Simulation summary

amorphous SiO2 with 4.1 OH per nm², C atom (in a molecule with no bond to the surface; bonded to 2 H, N and C) of intact adsorbed (3-aminopropyl)triethoxysilane, coverage 0.69 per nm²
functional: r2SCAN+rVV10
remark: one small patch, and a learned potential made the glass; the surface is metastable, as it has a lower form
length of the C–H bond: 1.09 angstrom
length of the C–N bond: 1.47 angstrom
interatomic distance between bonded C atoms: 1.52 angstrom
z coordinate relative to the highest non-hydrogen atom of the slab without adsorbate: 1.1 angstrom